Simulation summary

diamond cubic Si (Fd-3m), Ge at a substitutional site paired with an interstitial N atom (Ge_Si–N_i), charge 0, spin 1/2, about Cs symmetry, nucleus: Si with 1 N at 1.73 Å and 3 Si at 2.29 to 2.66 Å, with the most spin by HSE -> Voronoi spin population of the atom 0.431 electrons, N_s↑ − N_s↓ in the atom's PAW sphere 0.021 electrons, integrated p spin density inside the atomic PAW sphere 0.149 electrons, d contribution to the site's PAW-sphere spin magnetisation 0.002 electrons